First-principles data

We ran DFT-LDA on (La, Al) co-substituted perovskite SrTiO₃ (1 La on Sr sites and 1 Al on Ti sites per 4 formula units) (lowest arrangement found, (110) film clamped to the lattice of SrRuO3, space group P1, pseudocubic axes a ≤ b) (remark: not checked against measurements; for one orientation of the dopants) and found that its unit-cell dimension a is 3.827 Å, its lattice parameter b is 3.828 Å, its c is 3.864 Å, its volume per f.u. is 56.60 Å^3, its mean interoctahedral B–X–B bond angle is 169.8 ° and its maximum deviation of the cell angles from 90° is 1.1 °.
When filled skutterudite Ru₄LaSb₁₂ (r²SCAN geometry) is calculated with r²SCAN+SOC, the average Fermi velocity is 2.46 ×10⁵ m/s.